Calculated properties

Mg3ZnO4 [P4/mmm] | MS2 (remark: doubtful: it includes the strain energy of another functional's geometry) | relative energy vs. the Pm3̄m polymorph: 3.21 meV per atom
KTaO₃ [R3̄] | PET-OMAD-S (machine-learned potential) | relative energy vs. the Pm3̄m polymorph: 48.71 meV per atom